Simulation summary

Pca2_1 Hf0.5Zr0.5O2(111) ferroelectric capacitor with Pt(111) electrodes under short-circuit boundary conditions, 6 cation planes thick, ordered alloy, fcc Pt strained to fit the film, abrupt single-domain model, polarization counted from cubic fluorite, with Y in place of all the outermost cations and 1/2 O removed for each outermost cation at its top interface, polarized toward the top interface | LDA on r2SCAN+rVV10 geometries (remark: not checked against measurements; an electrode reconstructed) | out-of-plane electric field Ez inside the film (negative if antiparallel to P) 2.1 MV/cm